DFT-r2SCAN predicts that a Ga atom (neighbours O at 1.82, 1.83 and 1.84 Å; H at 1.67 Å; nearest metal Ga at 3.18 Å; 1.67 Å from the defect) at an O vacancy holding one H (charge +1; as H on metal; the missing O was bonded to 2 In and 1 Ga; nearest metals Ga at 1.9 Å, In at 2.1 Å, In at 2.5 Å, Ga at 3.3 Å and In at 3.7 Å) in low-density a-InGaZnO4 model with ρ = 4.75 g·cm⁻³ (remark: such values missed their lab check; a learned potential made the glass) has a ⁷¹Ga NMR quadrupolar coupling parameter C_Q of 18.9 MHz and a quadrupolar asymmetry of 0.35.